Simulation summary

Crystal, Space group, System, Theory, Result
trigonal MgSnN2, P3m1, -1% biaxial strain parallel to (0001), PBE, elastic strain energy 2.422 meV/atom; mean in-plane stress σ_∥ (positive = tensile) -2.608 GPa
tetragonal ordered MgS0.5Se0.5, P-4m2, uniaxial [001] strain of -1.6%, SevenNet-l3i5 (machine-learned potential), elastic strain energy 0.552 meV/atom; axial stress under uniaxial loading (tensile positive) -0.431 GPa
rhombohedral ordered AlP0.5Sb0.5, R3m, -1% biaxial strain parallel to (0001), PBE, elastic strain energy 2.288 meV/atom; mean in-plane stress σ_∥ (positive = tensile) -1.391 GPa
rhombohedral LaAlO3, R-3c, uniaxial [11-20] strain of +2.25%, PBEsol, elastic strain energy 4.437 meV/atom; axial stress under uniaxial loading (tensile positive) 6.343 GPa
argutite (GeO2), -, +1.5% biaxial strain parallel to (001), PET-OMat-S (machine-learned potential), elastic strain energy 3.868 meV/atom; mean in-plane stress σ_∥ (positive = tensile) 4.017 GPa
orthorhombic CoNi7Al8, Pmmm, -1% biaxial strain parallel to (001), MACE-MPA-0 (machine-learned potential), elastic strain energy 1.253 meV/atom; mean in-plane stress σ_∥ (positive = tensile) -1.627 GPa
hexagonal HfN, P63/mmc, -1% biaxial strain parallel to (0001), PET-OMat-S (machine-learned potential), elastic strain energy 4.067 meV/atom; mean in-plane stress σ_∥ (positive = tensile) -5.643 GPa
Sc2Ge2O7, Fd-3m, -1.6% biaxial strain in the (111) plane, MACE-MPA-0 (machine-learned potential), elastic strain energy 5.789 meV/atom; mean in-plane stress σ_∥ (positive = tensile) -5.684 GPa